Computed values

| formula | method | remark | sum of migration energy along [0001] and any defect formation energy [eV] | sum of migration energy along [5-720] and any defect formation energy [eV] | activation energy in the easiest direction minus the bulk value [eV] | activation energy in the easiest direction minus the bulk value, plus the segregation energy [eV] |
|---|---|---|---|---|---|---|
| H diffusion along the Σ13 (31-40)[0001] symmetric tilt grain boundary in hcp Ru | PBEsol | the same calculation in r2SCAN missed its lab check | 0.24 | 0.86 | -0.35 | -0.56 |